Calculated properties

1. amorphous InGaZnO4 generated with a cooling rate of 270 K/ps, O atom (bonded to 1 In and 2 Ga; 3.75 Å from the defect) at an O vacancy holding one H (charge -1; as H on metal; the missing O was bonded to 2 In and 1 Ga; nearest metals Ga at 1.6 Å, In at 2.1 Å, In at 2.7 Å, Ga at 3.5 Å and Ga at 3.6 Å): HSE06 on r2SCAN geometries (remark: such values missed their lab check; a learned potential made the glass; it may ionize in a larger cell; metals trap two of the electrons, and in HSE06 such forms are almost never as stable as charge +1) ¹⁷O quadrupolar coupling constant C_Q 4.73 MHz
2. reaction AlH3(N(CH3)3)* → AlH2(N(CH3)3)* + H* on Ru(0001) precovered with 13.8 Al per nm², surface cell area 1.02 nm²: harmonic transition-state theory on optB88-vdW//rev-vdW-DF2 (remark: the same calculation in rev-vdW-DF2 missed its lab check on clean surfaces' barriers; the surface itself rearranges; no saddle, as the path falls straight to the products; may be too fast, as any rise to the separated fragments isn't counted; further bonds break past the saddle) log10 γ at 300 °C, γ = reaction probability per gas-surface collision 0.0
3. a-MoO3 with 4.1 OH/nm² (Mo native oxide model), reaction O-H* + Ru(C6H6)(chd) → O-Ru(C6H6)(chd·H)* (Ru(C6H6)(chd) = (benzene)(1,3-cyclohexadiene)ruthenium), 1.46 nm² supercell: optB88-vdW//r2SCAN+rVV10 (remark: r2SCAN+rVV10 missed its lab check on barriers; a lower path may exist; from a constrained structure, not a true saddle; its electronic state is in doubt; one patch of a glass that a learned potential made) activation barrier from the adsorbed state 1.66 eV, transition-state energy relative to the separated reactants -0.26 eV
4. short-circuited TaC(111)/wz-AlN(0001)/TaC(111) heterostructure with each electrode terminated by its C plane, 8 cation monolayers, single-domain state, abrupt contacts to rs-TaC strained onto the film: PBEsol on r2SCAN+rVV10 geometries (remark: not checked against measurements) electric field in the film perpendicular to the interfaces (positive in the polarisation direction) 9.0 MV/cm
5. amorphous oxide with a metal composition of In:Ga:Zn = 4:2:3, O vacancy (charge +1; the missing O was bonded to 1 In, 1 Ga and 1 Zn; nearest metals Ga at 1.9 Å, Zn at 2.4 Å, In at 2.5 Å, Zn at 2.9 Å and In at 3.5 Å): HSE06 on r2SCAN geometries (remark: not checked against measurements; a learned potential made the glass; it may ionize in a larger cell; this form is never the stable one in HSE06) overall ESR hyperfine broadening from In, Ga and H nuclei (standard deviation σ) 107.5 mT, rms width of the whole ESR spectrum from In, Ga and H hyperfine coupling with the dominant nucleus omitted 29.7 mT, unpaired-spin participation ratio relative to the cell size (about 170 atoms) 0.027
6. Al2O3 on GaN(0001), O atom (bonded to 3 Al at 1.72 to 2.00 Å; 1.9 Å from the defect's centre; 2.9 Å into the amorphous Al2O3 from the interface at the N face (000-1) of GaN) at interstitial H (charge +1; 3.5 Å into the amorphous Al2O3 from the interface at the N face (000-1) of GaN) in a stack: r2SCAN ΔSCF on HSE06 geometries (remark: atoms' shifts narrowly missed their lab check; one small model of the interface; the glass has partly ordered; includes a wider rearrangement of the stack) EB(O 1s, with defect) − EB(O 1s, same atom without defect) 0.63 eV
7. gaseous CrMe2, name: dimethylchromium: binary-encounter-Bethe (BEB) theory on Hartree-Fock orbitals with an ωB97M-V threshold (remark: not checked against measurements; its ionization threshold is unsure; Hartree-Fock's electronic state may differ from DFT's) electron-impact total ionization cross section (TICS) at 8 eV 0.0124 Å², electron-impact total ionization cross section (TICS) at 10 eV 0.282 Å², electron-impact total ionization cross section (TICS) at 12 eV 0.859 Å², electron-impact total ionization cross section (TICS) at 15 eV 2.04 Å², electron-impact total ionization cross section (TICS) at 20 eV 4.39 Å², electron-impact total ionization cross section (TICS) at 30 eV 7.41 Å²
8. beta-Si3N4, pair made of P replacing Si and C replacing Si (P(Si)–C(Si)), charge -3, C1 symmetry, local vibrational mode: the 4th highest of 5 found about its light atoms, in a phonon gap: DFT (r2SCAN) (remark: the defect has a further local mode, which wasn't calculated; further local modes may be missing; may lie within the host's longitudinal optical band) fraction of the mode's kinetic energy on one N atom 1.68 Å from the defect P atom 0.04
9. gas-phase reaction Ge(hmds)2 + HF → GeF(hmds) + SiMe3(NHSiMe3), hmds: bis(trimethylsilyl)amido: transition-state theory on ωB97M-V//PBE0-D3(BJ) (remark: not checked against measurements; the reactants first form a complex; the barrier from the reactants' complex may be much higher) lg(k′/s⁻¹) at 200 °C and 100 Pa coreactant partial pressure, pseudo-first-order 3.7, lg(k′/s⁻¹) at 300 °C and 100 Pa coreactant partial pressure, pseudo-first-order 3.5, lg(k′/s⁻¹) at 400 °C and 100 Pa coreactant partial pressure, pseudo-first-order 3.3
10. amorphous oxide with a metal composition of In:Ga:Zn = 3:2:1, In atom (bonded to 5 O at 2.06 to 2.44 Å), quenched, defect-free, sample ID 2: r2SCAN with semicore states (remark: such values missed their lab check, which had only other elements; a learned potential made the glass; the sign means little, as η is near 1) QCC C_Q for In-115 -209 MHz
11. diamond cubic Si, Sc interstitial defect (Sc(i)), charge +2, spin 1/2, about C3v symmetry, nucleus: Si with 4 Si at 2.34 to 2.48 Å and 1 Sc at 2.83 Å, 2.83 Å from the atom with the most spin, mean of 3 alike: hybrid DFT (HSE06) (remark: the isotropic part lacks core polarization) ²⁹Si Fermi contact term -5.99 MHz, anisotropic ²⁹Si hyperfine constant b (A∥ = a + 2b) -7.84 MHz
12. hydrogenated amorphous silicon nitride (a-SiN:H, 20 at.% H, Si44N62H26 supercell), reaction Si-H + CH3OH → Si-OCH3 + H2 of one molecule with one Si-H bond, at one 1.47 Å bond picked as typical, with the attacked Si bonded to H at 1.47, N at 1.70, N at 1.73 and N at 1.78 Å, and the leaving H to 1 Si, at the transition state: r2SCAN+rVV10 (remark: the glass is a bond-switching model) imaginary-mode wavenumber with the rest of the host held rigid 1219 cm⁻¹, distance of the departing hydrogen atom from the attacked silicon atom 1.71 angstrom, Si–O distance (attacked atom to the molecule's O) 1.82 angstrom, distance of the transferred hydrogen atom from the molecule's oxygen atom 1.17 angstrom, distance between the leaving H and the transferred H 1.06 angstrom
13. elementary step CH2C* → CHC* + H* at the Al/Ni-terminated (110) surface of NiAl: rev-vdW-DF2 (remark: this method missed its lab check) activation barrier relative to the adsorbed reactant 0.90 eV
14. wurtzite GaN in P63mc, interstitial W, net spin 1 μB at charge +5 and 0 μB at charge +4: DFT (r2SCAN) (remark: an unsure charge correction; one charge would lose its carrier to a band; such values missed their lab check) spectral width of the emission at T = 0 K (e⁻ capture, initial q = +5) 0.41 eV
15. hexagonal La2O3, pair made of an O self-interstitial and Al replacing La (O(i)–Al(La)), most stable geometry for each charge state: hybrid DFT (HSE06) (remark: the pair may not be bound; not checked against measurements) CTL (0/-2) referenced to the valence band edge, cell volume changed hydrostatically by -1.5% 2.048 eV, CTL (0/-2) referenced to the valence band edge, cell volume changed hydrostatically by +1.5% 1.953 eV, ε(0/-2) − E_VBM at -2% biaxial (001) strain 2.087 eV, ε(0/-2) − E_VBM at +2% biaxial (001) strain 1.828 eV, defect level E(0/-2) − Ev in the most stable orientation, uniaxially stressed along [100] to -1% strain 1.989 eV, defect level E(0/-2) − Ev in the most stable orientation, uniaxially stressed along [100] to +1% strain 1.998 eV
16. amorphous oxide with a metal composition of In:Ga:Zn = 4:1:1, In atom (with a share of the trapped electrons; neighbours O at 2.10, 2.17, 2.24 and 2.29 Å; nearest metal In at 2.92 Å; 1.67 Å from the defect) at an O vacancy holding one H (charge -1; as H on metal; the missing O was bonded to 3 In and 1 Ga; nearest metals In at 1.6 Å, In at 1.7 Å, In at 2.5 Å, In at 3.3 Å and In at 3.4 Å): LAK ΔSCF on r2SCAN geometries (remark: not checked against measurements; a learned potential made the glass; it may ionize in a larger cell; metals trap two of the electrons, and in HSE06 such forms are almost never as stable as charge +1; without the cell's charged background, about 0.2 eV higher per unit of positive charge) In 3d core-level shift (CLS) from the mean In binding energy in the pristine film -0.61 eV